First-principles data

We ran DFT-LDA on Al2B2N5Sc [R3m] and found that its conduction-band effective mass is 2.04 m_0.